DFT results

- tetragonal ZrNb13N (space group P4/mmm), spin-orbit: if heavy: r²SCAN logarithmic average phonon frequency ω_log in r2SCAN, including any spin-orbit correction 12.7 meV, intrinsic London penetration depth from r²SCAN, with any correction for spin-orbit coupling 50 nm, ξ_clean (r²SCAN, incl. spin-orbit coupling correction, if any) 13 nm, r2SCAN pairing gap variation over the Fermi surface, with spin-orbit correction if any 28 %, electron–phonon coupling constant times mean square phonon energy (r2SCAN, including any spin–orbit correction) 397 meV², thermodynamic critical magnetic field at 0 K 354 mT
- rhombohedral Ti2CO (space group R-3m), spin-orbit: if heavy: r²SCAN logarithmic average phonon frequency ω_log in r2SCAN, including any spin-orbit correction 36.1 meV, intrinsic London penetration depth from r²SCAN, with any correction for spin-orbit coupling 41 nm, ξ_clean (r²SCAN, incl. spin-orbit coupling correction, if any) 422 nm, r2SCAN pairing gap variation over the Fermi surface, with spin-orbit correction if any 58 %, electron–phonon coupling constant times mean square phonon energy (r2SCAN, including any spin–orbit correction) 811 meV², thermodynamic critical magnetic field at 0 K 15 mT